[GGA-PBE] ZrHf2ScN (Cmcm): ScZr3N–ScHf3N mixing energy (Cmcm endmembers as reference) = -12.57 meV atom⁻¹